First-principles data

| Crystal | Space group | Theory | Calculated band-gap energy [eV] |
|---|---|---|---|
| tetragonal BiMnBaF | P4/nmm, #129 | DFT-HSE06 | 1.4 |
| triclinic Zr3Am4O12 | P-1, #2 | DFT-HSE06 | 2.9 |
| orthorhombic AmCsI3 | Cmcm, #63 | DFT-HSE06 | 2.1 |
| trigonal cobalt sesquisulfide (Co2S3) | P-31c, #163 | DFT-HSE06 | 0.0 |
| tetragonal PtCoSi4 | P4/mmm, #123 | DFT-r2SCAN | 0.0 |
| La2Pd2AsPO2 | P4mm | DFT-HSE06 | 0.0 |
| monoclinic BiPd3Sb | C2/m, #12 | DFT-HSE06 | 0.0 |
| RbPuNbO6 | C2 | r2SCAN+U | 2.0 |
| La2MnRhO6 | C2/m | DFT-HSE06 | 1.7 |
| monoclinic CeS3 | P2_1/m, #11 | DFT-HSE06 | 1.7 |
| orthorhombic Sn5Ba3 | Cmcm, #63 | DFT-r2SCAN | 0.0 |
| tetragonal Li2RbF3 | I4/mmm, #139 | DFT-HSE06 | 9.5 |
| orthorhombic InPd6Sr2P | Pmmn, #59 | DFT-r2SCAN | 0.0 |
| monoclinic AgYTe2 | P2_1/c, #14 | DFT-HSE06 | 1.1 |
| cubic InAuTi | F-43m, #216 | DFT-HSE06 | 0.7 |
| monoclinic TaZr2La3N6 | C2/m, #12 | DFT-HSE06 | 0.0 |
| Pb2As2O5 | P21/c | DFT-r2SCAN | 3.3 |
| orthorhombic GaBa2Ge | Amm2, #38 | DFT-r2SCAN | 0.0 |
| CsAuSeS2 | C2/c | DFT-HSE06 | 2.5 |
| trigonal Sb4SiTe7 | P-3m1, #164 | DFT-HSE06 | 0.5 |
| orthorhombic Rh5BaP2 | Immm, #71 | DFT-r2SCAN | 0.0 |
| orthorhombic MoCoTeO6 | P2_12_12, #18 | GW (G0W0 from r2SCAN) | 3.1 |
| rhombohedral FrGeAt3 | R3m, #160 | DFT-HSE06 | 0.9 |
| tetragonal TiThAsO | P4/nmm, #129 | DFT-r2SCAN | 0.0 |
| rhombohedral AcFrS2 | R-3m, #166 | DFT-HSE06 | 3.5 |
| monoclinic Cu2LiF4 | P2_1/m, #11 | DFT-HSE06 | 0.7 |
| Sr2Pd(OH)8 | P21/c | DFT-HSE06 | 4.0 |
| Li3Y2BiSe6 | C2/m | DFT-r2SCAN | 2.5 |
| monoclinic Y6CO3N2 | C2/m, #12 | DFT-HSE06 | 0.0 |
| tetragonal InFe4Ti5 | P4/mmm, #123 | DFT-r2SCAN | 0.0 |
| C12H18N8O6 | P-1 | r2SCAN+rVV10 | 3.1 |
| tetragonal RuCr8 | I4/mmm, #139 | DFT-r2SCAN | 0.0 |